DFT results

PbZrO3 (space group Imma), neutral O interstitial, 30-atom cell by optB86b-vdW → total magnetic moment per cell 2 μB, largest single-site spin moment (m_max) 0.917 μB
BaZn2B2O6 (space group P-1), Ag substituting for Zn, 1 in 6 by PBEsol+D3 → total magnetic moment per cell 1 μB, largest single-site spin moment (m_max) 0.341 μB
GdNi7O12 (space group Im-3), Sn substituting for Ni (6-fold site), 1 in 14 by HISS → total magnetic moment per cell 28 μB, largest single-site spin moment (m_max) 6.954 μB
Ga5AlP2As4 (space group P3m1), neutral P vacancy defect (site 1 of 2), 36-atom cell by WC (remark: doubtful) → total magnetic moment per cell 0.071 μB, largest single-site spin moment (m_max) 0.006 μB
HfVCo4 (space group F-43m), neutral vanadium vacancy defect, 24-atom cell by MS-PBEl (remark: doubtful) → total magnetic moment per cell 17.77 μB
sodium tantalate (space group Cmcm), neutral Ta-on-Na antisite defect (4-fold site), 40-atom cell by SCAN+rVV10 (remark: doubtful: the moment doesn't fit the electron count, so bands are partly filled on this k-mesh) → total magnetic moment per cell 1.778 μB, largest single-site spin moment (m_max) 1.289 μB
CaMnCl4, Mn-site Ga in a sheet, 1 in 6 by LDA → total magnetic moment per cell 26 μB, largest single-site spin moment (m_max) 4.799 μB
US2O9 (space group P-1), O-site N (site 2 of 9), 5.56% N by PBEsol → total magnetic moment per cell 1 μB
scheelite-type barium molybdate (space group I4_1/a), Mo-site Ga, 25% Ga by v2-sregTM → total magnetic moment per cell 3 μB, largest single-site spin moment (m_max) 0.601 μB
Ba4N2FBr (space group R-3m), N-site O, 1 in 8 by HSE06 (remark: doubtful) → total magnetic moment per cell 0.250 μB, largest single-site spin moment (m_max) 0.009 μB
Zn2Cr3GaSe8 (space group R-3m), neutral Ga-on-Cr antisite defect, 28-atom cell by r2SCAN+rVV10 (remark: not the ground state) → total magnetic moment per cell 15 μB, largest single-site spin moment (m_max) 3.013 μB
Ti3InN (space group Pm-3m), In-site Sn, 1 in 8 by LDA (remark: doubtful: the moment doesn't fit the electron count, so bands are partly filled on this k-mesh) → total magnetic moment per cell 0.609 μB, largest single-site spin moment (m_max) 0.028 μB
SrLaAsSe (space group R3m), Se-site P, 1 in 7 by r2SCAN0 (remark: doubtful) → total magnetic moment per cell 1 μB
La2FeSnO6 (space group R-3), neutral Fe-on-La antisite defect, 40-atom cell by SOGGA11 (remark: not the ground state) → total magnetic moment per cell 21 μB, largest single-site spin moment (m_max) 3.711 μB
NaAgC2N2 (space group R-3m), Hg substituting for Ag, 1 in 4 by PBEsol (remark: doubtful) → total magnetic moment per cell 0.479 μB, largest single-site spin moment (m_max) 0.013 μB
NbAsO5 (space group P4/n), Hf substituting for Nb, 1 in 4 by PBEsol → total magnetic moment per cell 1 μB, largest single-site spin moment (m_max) 0.467 μB
Al4N3P (space group Cmc2_1), neutral H interstitial, 48-atom cell by optB86b-vdW → total magnetic moment per cell 1 μB, largest single-site spin moment (m_max) 0.180 μB
CsNaHgS2 (space group Cmme), Hg-site Li, 1 in 6 by HISS → total magnetic moment per cell 1 μB, largest single-site spin moment (m_max) 0.305 μB
MnPdTe (space group R3m), Mg substituting for Mn, 1 in 8 by HSE12s → total magnetic moment per cell 4.996 μB, largest single-site spin moment (m_max) 4.628 μB
Ca3RuO6 (space group R-3), neutral Cu interstitial, 40-atom cell by TM → total magnetic moment per cell 9.003 μB, largest single-site spin moment (m_max) 1.713 μB
ordered Sr0.25Ca0.75HfO3 (space group Pm), Ca-site In (site 2 of 3), 1 in 6 by r2SCAN → total magnetic moment per cell 1 μB, largest single-site spin moment (m_max) 0.232 μB
In2Al4As3Sb3 (space group P3m1), neutral Al-on-Sb antisite (site 2 of 3), 48-atom cell by EV93 (remark: doubtful) → total magnetic moment per cell 0.181 μB, largest single-site spin moment (m_max) 0.015 μB
HCuTlSeO5 (space group P2_1/m), Tl-site Sn, 1 in 4 by BEEF-vdW (remark: not the ground state) → total magnetic moment per cell 3.001 μB, largest single-site spin moment (m_max) 0.571 μB
Mg2VO4 (space group Fd-3m), Al substituting for Mg, 1 in 8 by HSEsol → total magnetic moment per cell 5 μB, largest single-site spin moment (m_max) 1.209 μB
K3WO3F3 (space group R3), O-site N, 1 in 9 by r2SCAN+D3(BJ) → total magnetic moment per cell 1 μB, largest single-site spin moment (m_max) 0.611 μB
Ga5N2As2Sb (space group R3m), Ge substituting for As (site 1 of 2), 1 in 8 by MS1 (remark: doubtful: the moment doesn't fit the electron count, so bands are partly filled on this k-mesh) → total magnetic moment per cell 0.558 μB, largest single-site spin moment (m_max) 0.126 μB
ordered Cd0.8Zn0.2S (space group I-4), S-site N (next to 4 Cd), 6.67% N by PBEsol (remark: doubtful) → total magnetic moment per cell 0.109 μB, largest single-site spin moment (m_max) 0.024 μB
Ti4SnTe8 (space group I-4m2), neutral Te vacancy defect (3-fold site), 26-atom cell by HSE03 → total magnetic moment per cell 7.33 μB, largest single-site spin moment (m_max) 1.010 μB
Li6CuB4O10 (space group P1), neutral Li vacancy defect (site 6 of 6), 42-atom cell by AM05 → total magnetic moment per cell 1 μB, largest single-site spin moment (m_max) 0.566 μB
Ba2SrTi3O9 (space group Cmm2), neutral O vacancy defect (site 4 of 4), 30-atom cell by PBEsol (remark: doubtful: the moment doesn't fit the electron count, so bands are partly filled on this k-mesh) → total magnetic moment per cell 1.247 μB, largest single-site spin moment (m_max) 0.110 μB
As2OS2 (space group P1), neutral As vacancy defect (site 4 of 4), 30-atom cell by LDA → total magnetic moment per cell 0.998 μB, largest single-site spin moment (m_max) 0.199 μB
YInZnS3 (space group Cmcm), neutral Y-on-Zn antisite defect, 36-atom cell by r2SCAN+rVV10 → total magnetic moment per cell 1 μB, largest single-site spin moment (m_max) 0.109 μB